Task: estimate the r2SCAN result for Si at the Σ5 (210)[001] symmetric tilt grain boundary in fcc Rh (one solute atom per 0.81 nm²) (remark: not checked against measurements; the host has moments that may be an artifact).
Answer: segregation energy to the free surface, referenced to a substitutional solute in bulk Rh, without solute migration to another surface site after cleavage (negative favours segregation) -0.65 eV